Q: What does PBEsol+DMFT give for the (100) surface of Ba2CuN2 in I4/mmm (4.0 Å film)?
A: The largest local d moment surviving at long times in the paramagnet is 0.016 Bohr magnetons, the largest instantaneous d-shell moment m_inst is 0.427 Bohr magnetons and the mass enhancement factor is 1.003.

Q: What does LDA give for Cs₂K₂Mg₄SbAs₃ in I4mm, tetragonal (remark: doubtful: it includes the strain energy of another functional's geometry)?
A: The ΔH_mix relative to CsKMg₂Sb₂ (P4mm) and CsKMg₂As₂ (P4mm) is 12.55 meV/atom.

Q: What does r²SCAN+D3(BJ)+SOC give for the (112̄0) face of MgHg₂ZnS₄ in R3m, rhombohedral (film thickness 10.1 Å) (remark: doubtful: it includes the strain energy of another functional's geometry)?
A: The surface energy σ is 0.50 J m⁻².

Q: What does PBEsol give for Ti3TaNb2Ru6 in P-3m1 (remark: without LO-TO splitting)?
A: The maximum zone-center phonon frequency (no LO-TO splitting) is 235 cm-1.

Q: What does HSE06 give for Se substituting for I (next to 2 In, 3 Rb and 1 Tl) in Rb2TlInI4 in P2/m (1 in 16)?
A: The ΔE_sub is 1.66 eV.

Q: What does HSE06 give for the (100) surface of Ag4Cu in P4/nmm (11.4 Å film)?
A: The density of states N(E) averaged over approximately EF ± 0.2 eV is 0.262 states/eV per atom.

Task: estimate the LDA result for NiAs-type ScTe in P63/mmc.
Answer: density of states N(E) averaged over approximately EF ± 0.4 eV 0.842 states/eV per atom

Q: What does r2SCAN give for the (11-20) surface of InGaZnO4 in R3m (5.0 Å film)?
A: The E_vac − E_CBM is 4.44 eV.

Q: What does mBEEF give for RuCuO₄ in Pnc2, orthorhombic (remark: doubtful: a missing or small moment may come from starting with too little spin, or none)?
A: The density of states N(E) averaged over approximately EF ± 0.4 eV is 0.549 states/eV per atom.

Q: What does r²SCAN+SOC give for a neutral antimony-on-tellurium antisite (site 1 of 2) in Y₆Si₂SbTe₃ in P1̄, triclinic (36-atom supercell, referenced to the pure elements) (remark: doubtful: it includes the strain energy of another functional's geometry)?
A: The E_form is 0.65 eV.

Q: What does N12 give for a neutral chlorine interstitial in Na₂CdSnCl₆ in R3, rhombohedral (simulation box of 40 atoms)?
A: The computed widest DOS gap near the Fermi level EF is 2.613 eV and the computed HOMO-LUMO gap is 0.000 eV.

Task: estimate the r2SCAN result for a lutetium substitutional on gadolinium (site 1 of 3) in monoclinic gadolinia (site fraction 1/12) (remark: doubtful: it includes the strain energy of another functional's geometry).
Answer: ΔE_sub -0.07 eV

Q: What does WC give for the (110) face of YNpSb₂ in P4/mmm, tetragonal (film thickness 6.1 Å)?
A: The density of states N(E) averaged over approximately EF ± 0.2 eV is 1.576 states/eV per atom, the degree of spin polarisation around EF is 95.97 % and the maximum site-projected spin moment is 3.709 Bohr magnetons.

Task: estimate the r2SCAN result for a neutral He interstitial in KNa2P in Pmmn (32-atom cell).
Answer: computed widest DOS gap near the Fermi level EF 0.793 eV and computed HOMO-LUMO gap 0.793 eV

Task: estimate the r²SCAN+D3(BJ)-ATM+SOC result for a tin substitutional on iridium in YIrAsO in P4/nmm, tetragonal (site fraction 1/8).
Answer: density of states N(E) averaged over approximately EF ± 0.4 eV 0.255 states/eV per atom

Task: estimate the r2SCAN result for a gallium substitutional on germanium in A15 Cr₃Ge (site fraction 1/8).
Answer: lattice constant a 4.547 Å, avg. dopant–NN distance (12 neighbors) 2.544 Å and volume change per atom 0.052 %

Task: estimate the PBEsol result for an arsenic substitutional on silicon in Ir₂Si in Pnma, orthorhombic (site fraction 1/8).
Answer: ΔE_sub 2.00 eV

Q: What does PBEsol give for Hf₄AuC₂P in P6̄m2, hexagonal?
A: The K0 is 183 GPa.

Task: estimate the r2SCAN result for Ca substituting for Sn in chalcopyrite CdSnP2 in I-42d (1 in 10) (remark: doubtful: the moment doesn't fit the electron count, so bands are partly filled on this k-mesh).
Answer: net spin magnetisation per cell 1.186 Bohr magnetons and maximum site-projected spin moment 0.097 Bohr magnetons

Task: estimate the GW (G0W0 from r²SCAN) result for Hg3Zn3S4Se2 in Pmm2.
Answer: computed widest DOS gap near the Fermi level EF 0.800 eV and computed HOMO-LUMO gap 0.800 eV

Q: What does r2SCAN give for gadolinium disulfide in P2₁/c, monoclinic?
A: The maximum site-projected spin moment is 6.762 Bohr magnetons.

Task: estimate the HSE06 result for the (110) surface of Sc4CoCu3 in P4/mmm (6.7 Å film).
Answer: magnetization M 0.10 μB/atom

Q: What does r2SCAN give for Pd₃PtSi₈ in C2/m, monoclinic (remark: doubtful: the k-mesh, or the interpolation on it, may be too coarse)?
A: The density of states N(E) averaged over approximately EF ± 0.4 eV is 0.312 states/eV per atom.

Q: What does rev-vdW-DF2 give for BiSbSTe2 in Cm?
A: The harmonic average of the effective mass of holes over crystal directions is 0.279 m_e.

Q: What does r2SCAN give for CsSnSbBr₆ in P312, trigonal?
A: The CBM effective mass is 0.73 m_e.

Task: estimate the PBEsol result for WTiO₄ in Pmc2₁, orthorhombic.
Answer: density of states N(E) averaged over approximately EF ± 0.4 eV 0.455 states/eV per atom

Q: What does HSE06 give for the (100) face of Ca₂Pt₂Sn in Immm, orthorhombic (film thickness 4.4 Å)?
A: The work function is 3.28 eV.

Task: estimate the HSE06 result for CoPt₅Ni₄ in P4/mmm, tetragonal.
Answer: magnetization M 0.84 μB/atom

Q: What does optB88-vdW give for a neutral aluminum-on-nickel antisite in NiCu₂Al₄ in I4/mmm, tetragonal (28-atom supercell, referenced to the pure elements) (remark: doubtful: it includes the strain energy of another functional's geometry)?
A: The E_form is 2.56 eV.

Task: estimate the r2SCAN result for the (101̄0) face of Sc₃NiAl₅ in P6̄2m, hexagonal (film thickness 17.3 Å).
Answer: density of states N(E) averaged over approximately EF ± 0.2 eV 0.551 states/eV per atom

Task: estimate the PBEsol result for a neutral tellurium vacancy (next to 3 Pb) in a sheet of PbZnTe₂ (36-atom supercell, referenced to the pure elements).
Answer: E_form 1.56 eV

Q: What does PBEsol give for the (112̄0) face of K₃Cl₂I in P3̄m1, trigonal (film thickness 9.2 Å)?
A: The computed band gap is 3.71 eV.